First-principles data

Q: What does transition-state theory on HSE06-D3(BJ)//r²SCAN+rVV10 give for the reaction O-H* + Ti(NMe2)4 → O-Ti(NMe2)3* + HNMe2 (Ti(NMe2)4 = tetrakis(dimethylamido)titanium) at a full inhibitor layer of bis(dimethylamino)dimethylsilane (bound by SiMe2(NMe2)2 + H* → SiC4H12N* + C2H7N; 2.1 per nm²), less one molecule per cell, on amorphous SiO2 surface with an OH density of 4.1 nm⁻² (at a gas pressure of 10 Pa, in a 1.45 nm² simulation cell) (remark: not checked against measurements; one patch of a glass that a learned potential made; the reference layer relaxed to a lower form; the slab has a lower form; with estimated vibrations)?
A: The Arrhenius activation energy of the surface reaction starting from the adsorbed state at 250 °C is 0.07 eV, the log10 of the forward rate constant from the adsorbed state (s⁻¹) at 250 °C is 11.1, the log10 of the reverse rate constant in s⁻¹ at 250 °C is 7.8 and the log10 of the reactive uptake coefficient at 250 °C is -1.0.